Simulation summary

[HSE06] alpha-alumina (R3̄c), defect pair of a Zn substitutional on Al and a C substitutional on O, charge -1, spin 1, about C1 symmetry: total spin population on the Al atoms = 0.14 electrons, total spin population on the C atoms = 1.41 electrons, total spin population on the O atoms = 0.36 electrons, total spin population on the Zn atoms = 0.09 electrons